Within PBE0-D3(BJ), the gas-phase reaction TiCl2(NH2)2 → TiCl2(NH2) + NH2 (remark: not checked against measurements) is found to have a bond dissociation energy at 298 K (as an enthalpy) of 326.0 kJ/mol and a reaction entropy at 298 K and 1 bar of 159 J/(mol K).
Within ωB97M-V//PBE0-D3(BJ), the gas-phase reaction SnCl3(NHMe) → SnCl3 + NHMe (remark: not checked against measurements) is found to have a bond dissociation energy at 298 K (as an enthalpy) of 267.1 kJ/mol, a ΔG (298 K, 1 bar) of 217 kJ/mol, a ΔG (500 K, 1 bar) of 182 kJ/mol and a ΔG (700 K, 1 bar) of 147 kJ/mol.
Within PBE0-D3(BJ), the gas-phase reaction LaCl2(SH) → LaCl2 + SH (remark: not checked against measurements) is found to have a bond dissociation energy at 298 K (as an enthalpy) of 387.4 kJ/mol and a reaction entropy at 298 K and 1 bar of 130 J/(mol K).
the gas-phase reaction Pb(NEt2)2 → Pb(NEt2) + NEt2 was studied in r2SCAN-D4//PBE0-D3(BJ) (remark: not checked against measurements), where its bond dissociation energy at 298 K (as an enthalpy) equals 164.8 kJ/mol.
Within PBE0-D3(BJ), the gas-phase reaction W(NH2)5 → W(NH2)4 + NH2 (remark: not checked against measurements; a ground state's spin is unsure) is found to have a bond dissociation energy at 298 K (as an enthalpy) of 333.2 kJ/mol and a reaction entropy at 298 K and 1 bar of 151 J/(mol K).
the gas-phase reaction Zr(MeCp)F3 → Zr(MeCp)F2 + F was studied in CCSD(T)//PBE0-D3(BJ) (remark: not checked against measurements), where its bond dissociation energy at 298 K (as an enthalpy) equals 624.7 kJ/mol.
the gas-phase reaction ReO3(OtBu) → ReO3 + OtBu was studied in r2SCAN-D4//PBE0-D3(BJ) (remark: not checked against measurements), where its bond dissociation energy at 298 K (as an enthalpy) equals 420.9 kJ/mol.
Within PBE0-D3(BJ), the gas-phase reaction Hf(OMe)4(CO) → Hf(OMe)4 + CO (remark: not checked against measurements) is found to have a bond dissociation energy at 298 K (as an enthalpy) of 8.0 kJ/mol and a reaction entropy at 298 K and 1 bar of 85 J/(mol K).